DFT results

LAK on r2SCAN geometries predicts that an O atom (bonded to 2 Ga and 1 Zn; 3.88 Å from the defect) at an O vacancy holding one H (charge +1; as H on metal; the missing O was bonded to 2 Ga and 1 Zn; nearest metals Ga at 1.7 Å, Ga at 1.8 Å, Zn at 3.4 Å, Ga at 3.9 Å and In at 3.9 Å) in amorphous InGaZnO4 of low density (5.24 g/cm³) (remark: such values missed their lab check; a learned potential made the glass) has an oxygen-17 quadrupolar coupling C_Q of 4.96 MHz.